Simulation summary

Gd₃FeAlS₇ (P6₃, No. 173) by r²SCAN => mean vibrational wavenumber of the Gd sublattice 97 1/cm, mean vibrational wavenumber of the Fe sublattice 135 1/cm, mean vibrational wavenumber of the Al sublattice 341 1/cm, mean vibrational wavenumber of the S sublattice 239 1/cm
K₂AsH (Cmcm, No. 63) by r2SCAN+rVV10 => mean vibrational wavenumber of the K sublattice 103 1/cm, mean vibrational wavenumber of the As sublattice 93 1/cm, mean vibrational wavenumber of the H sublattice 924 1/cm
AgCrZrS₄ (Imma, No. 74) by r²SCAN => mean vibrational wavenumber of the Ag sublattice 87 1/cm, mean vibrational wavenumber of the Cr sublattice 211 1/cm, mean vibrational wavenumber of the Zr sublattice 135 1/cm, mean vibrational wavenumber of the S sublattice 256 1/cm
CrB (Cmcm) by r²SCAN => mean vibrational wavenumber of the Cr sublattice 294 1/cm, mean vibrational wavenumber of the B sublattice 635 1/cm
CuAl2-type Ta₂Ni by r²SCAN => mean vibrational wavenumber of the Ta sublattice 123 1/cm, mean vibrational wavenumber of the Ni sublattice 238 1/cm
Rb₂NiCl₆ (Fm-3m, No. 225) by r2SCAN+U+rVV10 => mean vibrational wavenumber of the Rb sublattice 76 1/cm, mean vibrational wavenumber of the Ni sublattice 270 1/cm, mean vibrational wavenumber of the Cl sublattice 176 1/cm
AgCuHgSnS₄ (I-4, No. 82) by r²SCAN => mean vibrational wavenumber of the Ag sublattice 68 1/cm, mean vibrational wavenumber of the Cu sublattice 114 1/cm, mean vibrational wavenumber of the Hg sublattice 53 1/cm, mean vibrational wavenumber of the Sn sublattice 138 1/cm, mean vibrational wavenumber of the S sublattice 246 1/cm
K2HgO2 (I4/mmm) by r²SCAN => mean vibrational wavenumber of the K sublattice 134 1/cm, mean vibrational wavenumber of the Hg sublattice 86 1/cm, mean vibrational wavenumber of the O sublattice 340 1/cm
Hg₃BeS₄ (I-42m, No. 121) by r²SCAN => mean vibrational wavenumber of the Hg sublattice 56 1/cm, mean vibrational wavenumber of the Be sublattice 449 1/cm, mean vibrational wavenumber of the S sublattice 249 1/cm
Y₂RuO₆ (P2₁/c, No. 14) by r²SCAN => average phonon frequency 346 1/cm, first-moment Debye temperature 664 K, widest gap in the phonon density of states 12 1/cm, vibrational energy at 0 K 64.3 meV atom⁻¹, specific isochoric heat capacity cv at T = 298 K 0.464 J/g·K
HfAuGa (F-43m, No. 216) by r²SCAN => mean vibrational wavenumber of the Hf sublattice 130 1/cm, mean vibrational wavenumber of the Au sublattice 121 1/cm, mean vibrational wavenumber of the Ga sublattice 161 1/cm
Na₂TeO₃ (P2₁/c, No. 14) by r²SCAN => mean vibrational wavenumber of the Na sublattice 184 1/cm, mean vibrational wavenumber of the Te sublattice 181 1/cm, mean vibrational wavenumber of the O sublattice 385 1/cm
Pb₃ZrTi₂O₉ (Pmm2, No. 25) by r²SCAN => mean vibrational wavenumber of the Pb sublattice 72 1/cm, mean vibrational wavenumber of the Zr sublattice 232 1/cm, mean vibrational wavenumber of the Ti sublattice 315 1/cm, mean vibrational wavenumber of the O sublattice 375 1/cm
Sr₃Ta₂O₈ (C2/c, No. 15) by r²SCAN => mean vibrational wavenumber of the Sr sublattice 152 1/cm, mean vibrational wavenumber of the Ta sublattice 182 1/cm, mean vibrational wavenumber of the O sublattice 436 1/cm
NdCrO3 (Pnma) by r2SCAN+U => mean vibrational wavenumber of the Nd sublattice 138 1/cm, mean vibrational wavenumber of the Cr sublattice 328 1/cm, mean vibrational wavenumber of the O sublattice 433 1/cm
Na₅OsO₆ (C2/m, No. 12) by r²SCAN => mean vibrational wavenumber of the Na sublattice 216 1/cm, mean vibrational wavenumber of the Os sublattice 194 1/cm, mean vibrational wavenumber of the O sublattice 423 1/cm
Cr₂(PO₄)₃ (R-3c, No. 167) by r2SCAN+U => average phonon frequency 476 1/cm, first-moment Debye temperature 913 K, widest gap in the phonon density of states 211 1/cm, vibrational energy at 0 K 88.5 meV atom⁻¹, specific isochoric heat capacity cv at T = 298 K 0.721 J/g·K
Hf₄CN₃ (R-3m, No. 166) by r²SCAN => mean vibrational wavenumber of the Hf sublattice 143 1/cm, mean vibrational wavenumber of the C sublattice 612 1/cm, mean vibrational wavenumber of the N sublattice 482 1/cm
Ca₃V₂Si₃O₁₂ (P-1, No. 2) by r2SCAN+U => mean vibrational wavenumber of the Ca sublattice 231 1/cm, mean vibrational wavenumber of the V sublattice 307 1/cm, mean vibrational wavenumber of the Si sublattice 573 1/cm, mean vibrational wavenumber of the O sublattice 491 1/cm
CaPt₃O₆ (Cmmm, No. 65) by r²SCAN => mean vibrational wavenumber of the Ca sublattice 230 1/cm, mean vibrational wavenumber of the Pt sublattice 185 1/cm, mean vibrational wavenumber of the O sublattice 515 1/cm
Ca₃GaAs₃ (Pnma, No. 62) by r²SCAN => mean vibrational wavenumber of the Ca sublattice 168 1/cm, mean vibrational wavenumber of the Ga sublattice 155 1/cm, mean vibrational wavenumber of the As sublattice 142 1/cm
Cs₂MnF₄ (I4/mmm, No. 139) by r2SCAN+U => mean vibrational wavenumber of the Cs sublattice 70 1/cm, mean vibrational wavenumber of the Mn sublattice 199 1/cm, mean vibrational wavenumber of the F sublattice 213 1/cm
ZnBeTe₂ (I-42d, No. 122) by r2SCAN+rVV10 => mean vibrational wavenumber of the Zn sublattice 145 1/cm, mean vibrational wavenumber of the Be sublattice 429 1/cm, mean vibrational wavenumber of the Te sublattice 119 1/cm
Ca₅Ir₃O₁₂ (P-62m, No. 189) by r²SCAN => average phonon frequency 347 1/cm, first-moment Debye temperature 667 K, widest gap in the phonon density of states 16 1/cm, vibrational energy at 0 K 64.6 meV atom⁻¹, specific isochoric heat capacity cv at T = 298 K 0.400 J/g·K
RbPd₂F₅ (Imma, No. 74) by r²SCAN => mean vibrational wavenumber of the Rb sublattice 69 1/cm, mean vibrational wavenumber of the Pd sublattice 175 1/cm, mean vibrational wavenumber of the F sublattice 283 1/cm
Sr₃LaMn₂W₂O₁₂ (P1, No. 1) by r2SCAN+U => mean vibrational wavenumber of the Sr sublattice 132 1/cm, mean vibrational wavenumber of the La sublattice 122 1/cm, mean vibrational wavenumber of the Mn sublattice 199 1/cm, mean vibrational wavenumber of the W sublattice 187 1/cm, mean vibrational wavenumber of the O sublattice 398 1/cm
Pd₈In₂Se (P4/mmm, No. 123) by r²SCAN => mean vibrational wavenumber of the Pd sublattice 128 1/cm, mean vibrational wavenumber of the In sublattice 125 1/cm, mean vibrational wavenumber of the Se sublattice 160 1/cm
Hg3ZrSe2Cl6 (P21/c) by r2SCAN+rVV10 => mean vibrational wavenumber of the Hg sublattice 71 1/cm, mean vibrational wavenumber of the Zr sublattice 174 1/cm, mean vibrational wavenumber of the Se sublattice 169 1/cm, mean vibrational wavenumber of the Cl sublattice 154 1/cm
Y5Ni2Bi (I4/mcm) by r²SCAN => mean vibrational wavenumber of the Y sublattice 111 1/cm, mean vibrational wavenumber of the Ni sublattice 120 1/cm, mean vibrational wavenumber of the Bi sublattice 77 1/cm
SrPdPt2O6 (Cmmm) by r²SCAN => mean vibrational wavenumber of the Sr sublattice 158 1/cm, mean vibrational wavenumber of the Pd sublattice 196 1/cm, mean vibrational wavenumber of the Pt sublattice 193 1/cm, mean vibrational wavenumber of the O sublattice 495 1/cm
AgZn3(CO3)4 (C2) by r²SCAN => mean vibrational wavenumber of the Ag sublattice 112 1/cm, mean vibrational wavenumber of the Zn sublattice 163 1/cm, mean vibrational wavenumber of the C sublattice 993 1/cm, mean vibrational wavenumber of the O sublattice 516 1/cm
Ag₂Ru₂O₇ (C2/m, No. 12) by r²SCAN => average phonon frequency 322 1/cm, first-moment Debye temperature 617 K, widest gap in the phonon density of states 163 1/cm, vibrational energy at 0 K 59.8 meV atom⁻¹, specific isochoric heat capacity cv at T = 298 K 0.408 J/g·K